Computed values

r2SCAN run on UAu2Bi6 (R-3m, rhombohedral) finished: calculated band gap = 0.00 eV